Calculated properties

PdNi₈CuSn₂ intermetallic in P3m1 was studied in mBEEF, where its density of states within about 0.4 eV of the Fermi level equals 1.062 states/eV per atom.

ε-InSe in P-6m2 (+1.2% uniaxial strain along [11-20]) was studied in rev-vdW-DF2, where its energy relative to the unstrained cell equals 0.660 meV/atom and its uniaxial stress, positive in tension equals 0.599 GPa.

Within r²SCAN, Mg₈SeTe₇ in Fmm2 (biaxially strained by -0.75% in the (100) plane) is found to have a volume of 32 Å³/atom.

Within TM, the niobium sulfide NbS₂ in P-6m2 (1 GPa) is found to have a density of states within about 0.2 eV of the Fermi level of 0.887 states/eV per atom and a mean Fermi velocity of 2.375 10⁵ m/s.

Ge₂CdS₂Te in P-3m1 was studied in TASK, where its calculated smallest direct gap equals 1.499 eV.

Rb₂Ga₂PbSn intermetallic in P4mm was studied in TM (remark: doubtful), where its density of states within about 0.2 eV of the Fermi level equals 0.390 states/eV per atom.

Within r²SCAN, the tin cadmium selenide SnCd₃Se₄ in I4/mmm (biaxially strained by -3% in the (001) plane, cell otherwise fixed) is found to have a mean distance to the nearest neighbour of 2.805 Å, a shortest distance from Cd to its first shell of neighbours of 2.804 Å and a longest distance from Cd to its first shell of neighbours of 2.869 Å.

ZrScP4 in P6/mmm was studied in LAK, where its density of states within about 0.2 eV of the Fermi level equals 0.464 states/eV per atom.

Within HSE06, the strontium yttrium sodium selenide SrYNaSe₃ in Cmcm is found to have a calculated band gap of 2.5 eV.

Within r²SCAN, the titanium niobium vanadium oxide Ti₂NbVO₈ in P2/m (biaxially strained by +1.5% in the (001) plane) is found to have a longest distance from V to its first shell of neighbours of 2.006 Å and a strain normal to the (001) plane of -1.706 %.

Within PBEsol+D3(BJ)+SOC, Y₂Pt₂In intermetallic in P4/mbm (remark: doubtful: it includes the strain energy of another functional's geometry) is found to have a formation energy of -1.0 eV/atom.

the potassium palladium sulfide K₂PdS₂ in Immm was studied in PBEsol, where its formation energy equals -0.9 eV/atom.